Calculated properties

Formula & Symmetry & System & Theory & Remark & Result \\
\hline
gamma′-tetracobalt nitride & - & uniaxial strain ε = -1% along [111] & WC & - & net spin moment 1.23 Bohr magnetons per atom \\
Ca5TeSe4 & Immm & external pressure of 1.5 GPa & r2SCAN & - & volume 26.6 Å³ per atom \\
SrHe2TiF6 & Fm-3m & - & LDA & - & incompressibility 62 GPa \\
Ga3AlP4 & P-4m2 & +0.75% biaxial strain in the (001) plane & LAK & - & volume 21.1 Å³ per atom \\
In2Ga2SbN5 & R3m & - & r2SCAN & - & volumetric mass density 6.522 g/cc; ⟨d_NN⟩ 2.044 Å; cell parameter a 3.361 Å; lattice parameter c 43.78 Å; mean bond length between the Sb site and its 4 nearest neighbours 2.302 Å \\
BaPdCdGa & R3m & +2% uniaxial strain along [0001] & r2SCAN & - & cell parameter a 4.526 Å; lattice parameter c 18.08 Å; volumetric mass density 6.614 g/cc; ⟨d_NN⟩ 2.885 Å; d_min(Cd–first shell) 2.824 Å; longest Cd–neighbour distance in the first coordination sphere 2.825 Å \\
GaAl3BAs5 & R3m & +0.75% biaxial strain in the (0001) plane & r2SCAN & - & lowest optical phonon frequency at Γ (imaginary shown as negative) 50.99 cm⁻¹ \\
Mg4CdTe5 & R3m & - & PBEsol & - & incompressibility 37 GPa \\
Ba2Zn4AlGaGe2 & Amm2 & - & PET-MAD-S 1.6 (machine-learned potential) & - & G_Hill 34.31 GPa; Young's modulus E in the Hill approximation 84.62 GPa; VRH Poisson's ratio 0.233; v_L (polycrystal) 4.072 km s⁻¹; polycrystalline shear wave velocity 2.401 km s⁻¹; elastic-constant Debye temperature T_D 283.9 K \\
Ca2AuN & R3m & fixed Sr2AuN cell & WC & - & calculated energy gap 0.38 eV \\
SrLaRu & Cmcm & - & PBEsol & - & lowest optical phonon frequency at Γ (imaginary shown as negative) 39.99 cm⁻¹ \\
CaZn2In & Fm-3m & - & rSCAN & doubtful & average electron speed at the Fermi level 10.74 10⁵ m/s \\
Li4Si2SeS5 & P1 & - & PBEsol & - & incompressibility 36 GPa \\
RhGeO4 & Cmmm & +2% uniaxial strain along [010] & HSE06 & - & volume 10.0 Å³ per atom \\
Al2CO & R-3m & - & MS0 & - & volume 9.9 Å³ per atom \\
GaAl2N3 & P-3m1 & uniaxial strain ε = +1% along [11-20] & LDA & - & strain energy 1.306 meV per atom; tension-positive uniaxial stress 5.012 GPa \\